DFT results

interstitial H near the interface of SiO2 on Si0.75Ge0.25(110) strained to Si (site in a-SiO2 at 5.2 Å from interface no. 2, bound to 1 O in the +1 state and to 1 Si in the -1 state) was studied in HSE06 (remark: one site in one model; one charge is only metastable; this method missed its lab check; includes rebonding), where its configuration-coordinate difference ΔQ between the +1 and 0 charge states equals 6.1 amu^½ Å.

A vacant oxygen site (Va(O)) in sinoite (Si2N2O) (spin magnetic moments of 1 and 0 μB in charge states -1 and -2, respectively) was studied in HSE06, where its configuration-coordinate difference ΔQ between the q = -1 and q = -2 equilibrium geometries equals 2.63 amu^½ Å and its ΔR_max between charge states -1 and -2 equals 0.28 angstrom.

Within DD-r2SCAN, Te on O's site in α-quartz SiO2 (space group P3221) (net spin 2 μB at charge +2 and 1 μB at charge +1, in a metastable form at charge +1) is found to have a configuration-coordinate difference ΔQ between the q = +2 and q = +1 equilibrium geometries of 3.32 amu^½ Å and a ΔR_max between charge states +2 and +1 of 0.21 angstrom.

A vacant hafnium site (Va(Hf)) in m-HfO2 (μ_tot(q = -2) = 0 μB, μ_tot(q = -3) = 1 μB, q = -3 in a metastable atomic configuration) was studied in HISS (remark: one charge is never the lowest (negative U)), where its configuration-coordinate difference ΔQ between the q = -2 and q = -3 equilibrium geometries equals 6.61 amu^½ Å and its ΔR_max between charge states -2 and -3 equals 0.83 angstrom.